crystal	symmetry	system	theory	lattice thermal conductivity in its best direction at 300 K by the Boltzmann equation in PBEsol [W/(m K)]	mean lattice thermal conductivity with one isotope of each element at 300 K by the Boltzmann equation in PBEsol [W/(m K)]	share of the heat-carrying phonons' scattering that is by four-phonon collisions at 300 K by the Boltzmann equation in PBEsol [%]	free path beyond which half of the heat is carried at 300 K by the Boltzmann equation in PBEsol [nm]	lattice thermal conductivity along a at 300 K by the Boltzmann equation in PBEsol [W/(m K)]	lattice thermal conductivity along b at 300 K by the Boltzmann equation in PBEsol [W/(m K)]
Cd3BeO4	I-42m	temperature: 300	DFT (PBEsol)	6.78	6.31	11.8	50.8	6.78	6.78